DFT results

Within DFT-r2SCAN, ordered Mg0.5Cd0.5O [R-3m, no. 166] (ε_biax = +2.4% in the (0001) plane, all other strains zero) is found to have a mean nearest-neighbour (NN) spacing of 2.230 Å, a minimum first-shell coordination distance d_min of Cd of 2.373 Å and a d_max from Cd to its first coordination shell of 2.373 Å. In5Ni [P4/mmm, no. 123] (cell parameters taken from Mg5Ni) was studied in DFT-r2SCAN, where its mean nearest-neighbour (NN) spacing equals 2.894 Å and its first-shell ⟨d⟩ at the In site equals 3.062 Å. Al2SiS [I-42d, no. 122] (+2% axial strain along [100] at fixed cross-section) was studied in DFT-r2SCAN, where its mean nearest-neighbour (NN) spacing equals 2.420 Å, its minimum first-shell coordination distance d_min of S equals 2.435 Å and its d_max from S to its first coordination shell equals 2.443 Å. Within DFT-r2SCAN, AgRhSe2 [R3m, no. 160] (cell parameters taken from KRhSe2) is found to have a mean nearest-neighbour (NN) spacing of 2.643 Å and an average distance from the Ag site to its 16 nearest neighbors of 3.715 Å. Al2ScSn [P4/mmm, no. 123] (cell parameters taken from Mg2ScSn) was studied in DFT-r2SCAN, where its mean nearest-neighbour (NN) spacing equals 3.080 Å and its average distance from the Al site to its 12 nearest neighbors equals 3.131 Å. Within DFT-HSE06, ordered GaP0.5Sb0.5 [Pmc2_1, no. 26] (cell parameters taken from Al2PSb) is found to have a mean nearest-neighbour (NN) spacing of 2.452 Å and an average distance from the Ga site to its 4 nearest neighbors of 2.521 Å. Within DFT-HSE06, Mn2CdHgS3Se [Pm] (on the lattice of Zn2CdHgS3Se) is found to have a mean nearest-neighbour (NN) spacing of 2.443 Å and an average distance from the Mn site to its 4 nearest neighbors of 2.432 Å. Ca4As2HBr [R-3m] (on the lattice of Sr4As2HBr) was studied in DFT-r2SCAN, where its mean nearest-neighbour (NN) spacing equals 3.060 Å and its average distance from the Ca site to its 6 nearest neighbors equals 3.134 Å.